Simulation summary

compound, symmetry, theory, volume [Å³/atom]
ordered Mg0.2Zn0.8O, "C2/m, #12", HSE, 10